At the vdW-DF level, monoclinic ZrSnTe₄ (C2/m) shows a DOS within ~0.4 eV of EF of 0.460 states/eV per atom.

According to DFT-PBE, FeB4 (Pnnm) (remark: doubtful) has a DOS within ~0.4 eV of EF of 0.323 states/eV per atom.

At the DFT-PBE level, Au substituting for Ir in Ir2P (Fm-3m) (1 in 16) shows a DOS within ~0.4 eV of EF of 0.278 states/eV per atom.

According to DFT-r2SCAN, rhombohedral TaNb₃C₃ (R3m) has a DOS within ~0.4 eV of EF of 0.327 states/eV per atom.

According to DFT (LDA), Heusler TiFe2Sn (Fm-3m) has a DOS within ~0.4 eV of EF of 0.555 states/eV per atom.

According to DFT (LDA), Mn-site Fe (Fe_Mn) in tetragonal MnZnS₂ (P4/mmm) (site fraction 1/8) has a DOS within ~0.4 eV of EF of 0.468 states/eV per atom, a spin polarisation in the vicinity of the Fermi level of -39.59 %, a total spin magnetic moment of the cell of 31.25 μB and a maximum atom-resolved spin moment of 3.598 μB.

At the DFT-PBEsol level, Ni3Ti-type HfPd₃ shows a DOS within ~0.4 eV of EF of 0.150 states/eV per atom.

At the PBE+D3(BJ) level, Se-site I (I_Se) (site 3 of 3) in trigonal ordered PtS₀.₅Se₁.₅ (P3m1) (8.33% I doping) shows a DOS within ~0.4 eV of EF of 0.304 states/eV per atom.